SiI2N(C(CH3)(NCH(CH3)2))(CH(CH3)2) adsorbed on Ni/Si-terminated NiSi(010) (axes b < a < c) | rev-vdW-DF2 (remark: some starts fell apart, so it may be short-lived) | N-Si bond length within the adsorbate 1.73 Å | longest Si-I bond length within the adsorbate 2.65 Å